gallium nitride, complex of Mn replacing Ga and a H interstitial defect (Mn_Ga–H_i), charge +1, spin 2, about Cs symmetry, nucleus: N with 4 Ga at 1.98 to 2.02 Å and 1 Mn at 2.43 Å, 2.43 Å from the atom with the most spin by HSE06 → smallest-magnitude principal value of the ¹⁴N hyperfine tensor 5.42 MHz, ¹⁴N A-tensor eigenvalue of intermediate magnitude 5.81 MHz, largest-magnitude principal value of the ¹⁴N hyperfine tensor 8.28 MHz, core spin-polarisation contribution to the ¹⁴N Fermi contact term -0.70 MHz
aluminum nitride, Sr replacing Al (SrAl), charge +2, spin 3/2, about Cs symmetry, nucleus: N with 4 Al at 1.87 to 1.89 Å, 2.78 Å from the atom with the most spin by HSE06 (remark: the ground state is unsure) → smallest-magnitude principal value of the ¹⁴N hyperfine tensor 0.00 MHz, ¹⁴N A-tensor eigenvalue of intermediate magnitude -0.01 MHz, largest-magnitude principal value of the ¹⁴N hyperfine tensor 4.08 MHz, core spin-polarisation contribution to the ¹⁴N Fermi contact term -1.30 MHz
cubic boron nitride, complex of C replacing B and O replacing N (CB–ON), charge -1, spin 1/2, about Cs symmetry, nucleus: N with 4 B at 1.52 to 1.57 Å, 3.53 Å from the atom with the most spin, mean of 2 alike by HSE06 → smallest-magnitude principal value of the ¹⁴N hyperfine tensor 5.67 MHz, ¹⁴N A-tensor eigenvalue of intermediate magnitude 5.71 MHz, largest-magnitude principal value of the ¹⁴N hyperfine tensor 7.11 MHz, core spin-polarisation contribution to the ¹⁴N Fermi contact term -0.27 MHz
germanium, N-vacancy complex (NGe–VGe), at the measured lattice, charge 0, spin 1/2, about Cs symmetry, nucleus: N with 3 Ge at 1.94 to 1.95 Å, part of the defect, 4.35 Å from the atom with the most spin by HSE06 (remark: probably depends on the cell's size; sensitive to the k-mesh) → smallest-magnitude principal value of the ¹⁴N hyperfine tensor -0.15 MHz, ¹⁴N A-tensor eigenvalue of intermediate magnitude 0.15 MHz, largest-magnitude principal value of the ¹⁴N hyperfine tensor -0.23 MHz, core spin-polarisation contribution to the ¹⁴N Fermi contact term -0.11 MHz
cubic yttrium oxide, complex of Ca replacing Y and N replacing O (CaY–NO), charge -1, spin 1/2, on the Y site with 6 O at a mean 2.28 Å, about C1 symmetry, nucleus: N with 3 Y at 2.27 to 2.34 Å and 1 Ca at 2.51 Å, part of the defect and with the most spin by HSE06 → smallest-magnitude principal value of the ¹⁴N hyperfine tensor -23.6 MHz, ¹⁴N A-tensor eigenvalue of intermediate magnitude -24.5 MHz, largest-magnitude principal value of the ¹⁴N hyperfine tensor 84.5 MHz, core spin-polarisation contribution to the ¹⁴N Fermi contact term -37.0 MHz
monoclinic zirconia (space group P21/c), complex of N replacing O and N replacing O (NO–NO), charge +1, spin 1/2, on the O site with 3 Zr at a mean 2.09 Å and the O site with 3 Zr at a mean 2.09 Å, about C1 symmetry, nucleus: N with 1 N at 1.35 Å and 2 Zr at 2.11 to 2.21 Å, part of the defect and with the most spin by HSE06 → smallest-magnitude principal value of the ¹⁴N hyperfine tensor -4.77 MHz, ¹⁴N A-tensor eigenvalue of intermediate magnitude -6.81 MHz, largest-magnitude principal value of the ¹⁴N hyperfine tensor 81.4 MHz, core spin-polarisation contribution to the ¹⁴N Fermi contact term -29.3 MHz
beta-silicon nitride, complex of C replacing Si and Ge replacing Si (CSi–GeSi), charge +1, spin 1/2, about C1 symmetry, nucleus: N with 2 Si at 1.72 to 1.73 Å, with the most spin by HSE06 → smallest-magnitude principal value of the ¹⁴N hyperfine tensor -12.2 MHz, ¹⁴N A-tensor eigenvalue of intermediate magnitude -13.0 MHz, largest-magnitude principal value of the ¹⁴N hyperfine tensor 99.1 MHz, core spin-polarisation contribution to the ¹⁴N Fermi contact term -36.9 MHz
disilicon dinitride oxide (space group Cmc21), Ni replacing Si (NiSi), charge +1, spin 5/2, about C1 symmetry, nucleus: N with 2 Si at 1.75 Å and 1 Ni at 1.89 Å, 1.89 Å from the atom with the most spin, mean of 2 alike by HSE06 → smallest-magnitude principal value of the ¹⁴N hyperfine tensor 4.42 MHz, ¹⁴N A-tensor eigenvalue of intermediate magnitude 8.88 MHz, largest-magnitude principal value of the ¹⁴N hyperfine tensor 23.9 MHz, core spin-polarisation contribution to the ¹⁴N Fermi contact term -7.52 MHz